Computed values

one Ta atom on free-standing monolayer 1H-MoS2 with two S vacancies, one in each face and as close as they can be, at 6% biaxial tension, at the transition state for passing through; r2SCAN+rVV10; deformation energy of the sheet 1.42 eV
one Ca atom on a free-standing trigonal-prismatic (1H) NbS2 monolayer missing one S atom from its upper face, activated state for permeation through the membrane; rev-vdW-DF2; deformation energy of the sheet 4.66 eV
one Ga atom on a free-standing trigonal-prismatic (1H) MoTe2 monolayer missing one Te atom from its upper face, activated state for permeation through the membrane; r2SCAN+rVV10; deformation energy of the sheet 2.79 eV